Simulation summary

When RbBa2P5O15 in Pc, #7 is calculated with r²SCAN, the dE_g/dP is 70.8 meV/GPa, the theoretical derivative of the band gap with respect to ln V is -2.97 eV, the theoretical direct-gap volume deformation potential aV is -3.28 eV and the bulk modulus (K) is 42.0 GPa. When Hf2NiRhCu2Al2 in P-4m2, #115 is calculated with r²SCAN, the EFG tensor eigenvalue Vzz for Al is -0.16 ×10²¹ V/m², the ηQ(Al) is 0.33, the Al NQCC (absolute value) is 0.567 MHz and the highest pure quadrupole resonance frequency of aluminum is 0.167 MHz. When LaPd3Si2 in C2/m is calculated with r²SCAN, the atomic volume is 17.7 Å^3/atom. We ran r2SCAN+U+rVV10 shifted to the HSE06 gap on CoCl2·2H2O in C2/m and found that its refractive index along the b axis at 589 nm is 1.68, its index of refraction at 41° to the a-axis for a wavelength of 589 nm is 1.70 and its principal index of refraction at λ = 589 nm with vibration direction 49° from c is 1.76. Experiment gives CoCl2·2H2O (C2/m) a refractive index of 1.62. We ran r2SCAN+U on Mg2Ni2RhO6 in C2/m, #12 and found that its shortest Rh–O bond length is 1.99 Å, its shortest Ni–O bond length is 2.02 Å and its shortest Mg–O bond length is 2.09 Å. We ran r²SCAN on Sc3Ni3Ga in Cmcm and found that its E_form is -0.54 eV per atom. When Tl2Ni2O5 in P4/mmm, #123 is calculated with r2SCAN+U, the color coordinate L* is 54, the CIELAB a* (+ red, − green) is 13, the CIELAB b* (+ yellow, − blue) is 5 and the metric chroma C*ab is 14. We ran r2SCAN+rVV10 on Ca5LaTe6 in C2/m and found that its rigidity modulus is 27.4 GPa, its Young's modulus is 68.2 GPa, its Poisson's ratio σ is 0.24, its density is 4.76 g/cm3, its bulk modulus (K) is 44.4 GPa and its universal anisotropy index A^U is 1.0. When ZnAl2S4 in Fd-3m is calculated with r²SCAN, the B/G is 1.87, the longitudinal elastic wave velocity (vl) is 7.04 km s⁻¹, the transverse sound velocity is 3.93 km s⁻¹, the mean sound velocity vm is 4.38 km s⁻¹, the Debye temperature θD is 498 K and the minimum lattice thermal conductivity is 1.2 W m⁻¹ K⁻¹. We ran r2SCAN+rVV10 on Cs2SeCl2F4 in I4/mmm, #139 and found that its hole effective mass in the ab plane is 29 m_0 and its mh* along c is 0.36 m_0. When Ca2Ir3AgGe4 in P-4m2, #115 is calculated with r²SCAN, the Ir 5d orbital occupancy per atom is 8.2, the mean energy of the filled iridium 5d states measured from the Fermi level is -2.93 eV, the Ag 4d orbital occupancy per atom is 9.7, the mean energy of the filled silver 4d states measured from the Fermi level is -5.79 eV, the Ge 4s orbital occupancy per atom is 1.5 and the mean energy of the filled germanium 4s states measured from the Fermi level is -9.34 eV. When Rb2Pb2S3 in C2/c, #15 is calculated with r2SCAN+rVV10 shifted to the HSE06 gap, the long-wavelength refractive index is 2.36, the high-frequency relative permittivity is 5.56, the n(589 nm) is 2.56, the birefringence Δn at long wavelengths is 0.197, the birefringence (λ = 589 nm) is 0.253 and the photon energy at which the direct absorption coefficient reaches 1 μm⁻¹ is 2.78 eV.